Computed values

[LDA] cobalt monogermanide (CoGe) [Pm-3m, cubic]: elastic constant C12 = 163.2 GPa, elastic constant C44 = 33.92 GPa, largest spin moment on one atom = 0.674 μB, Poisson's ratio (Hill average) = 0.417, longitudinal speed of sound in a polycrystal = 4.898 km/s, transverse speed of sound in a polycrystal = 1.847 km/s
[PBEsol] TiRuAl intermetallic [I4mm, tetragonal]: elastic constant C12 = 118.2 GPa, elastic constant C13 = 143.9 GPa, elastic constant C33 = 209.2 GPa, elastic constant C44 = 96.13 GPa, largest spin moment on one atom = 0.367 μB, Drude plasma energy (mean over directions) = 3.001 eV
[PBEsol] VZr2N3 (vanadium zirconium nitride) [I4/mmm, tetragonal] (remark: not the ground state): elastic constant C12 = 203.0 GPa, elastic constant C13 = 107.4 GPa, elastic constant C33 = 515.4 GPa, elastic constant C44 = 104.8 GPa, Poisson's ratio (Hill average) = 0.258, longitudinal speed of sound in a polycrystal = 7.963 km/s
[PBEsol] HfVN2 (hafnium vanadium nitride) [R3m, rhombohedral]: elastic constant C12 = 163.9 GPa, elastic constant C13 = 135.8 GPa, elastic constant C33 = 321.4 GPa, elastic constant C44 = 64.34 GPa, Drude plasma energy (mean over directions) = 3.386 eV, Drude plasma energy (in the basal plane) = 3.581 eV
[PBEsol] TiRuCN [P4/mmm]: elastic constant C12 = 275.0 GPa, elastic constant C13 = 208.9 GPa, elastic constant C33 = 678.9 GPa, elastic constant C44 = 119.0 GPa, largest spin moment on one atom = 0.165 μB, Poisson's ratio (Hill average) = 0.335